crystal; case; theory; remark; result
Pca2_1 ZrO2 (101) slab in vacuum (4 cation layers); spontaneous polarization along c, (1×2) supercell, 1 O²⁻/74 Å² shifted from the − face to the + face; PBEsol on r²SCAN+rVV10 geometries; "not checked against measurements; it may have no barrier to the lower form; only metastable"; "surface energy per unit area (mean of both faces) 1.59 J/m2; energy with respect to the bulk monoclinic (P21/c) phase 972.0 meV per cation; ΔE per added surface charge pair vs. the bare slab (ΔE < 0 is favorable) -0.273 eV; vacuum level of the positively polarized surface relative to the negatively polarized surface -0.01 eV"
a free-standing (011) film of 8 cation layers cut from polar orthorhombic (Pca21) Hf0.5Zr0.5O2; polar axis c, Hf and Zr in alternate planes, with 4 H2O taken up on each face and 1 × (H⁺ taken off on the positive face and H⁺ added on the negative face) per 37 Å² cell; r²SCAN on r²SCAN+rVV10 geometries; not checked against measurements; "surface energy per unit area (mean of both faces, relative to the crystal and free H2O at 0 K) -0.46 J/m2; energy measured from the monoclinic (P21/c) bulk and a reservoir of free H2O at 0 K -80.0 meV per cation; total energy of the corresponding bulk phase relative to the bulk m-phase (P21/c) 54.6 meV per cation"
Pca2_1 HfO2 (101) slab in vacuum (8 cation layers); P along c, adsorption of 1 OH⁻ on the P+ surface and 1 H⁺ on the P− surface per 36 Å²; LDA on r²SCAN+rVV10 geometries; not checked against measurements; "surface energy per unit area (mean of both faces, relative to the crystal and free H2O at 0 K) 1.41 J/m2; energy measured from the monoclinic (P21/c) bulk and a reservoir of free H2O at 0 K 449.2 meV per cation; total energy of the corresponding bulk phase relative to the bulk m-phase (P21/c) 48.6 meV per cation; reaction energy ΔE per +/− charge pair deposited on the surfaces of the adsorbate-free slab, with H2O as reactant (negative if downhill) -3.613 eV"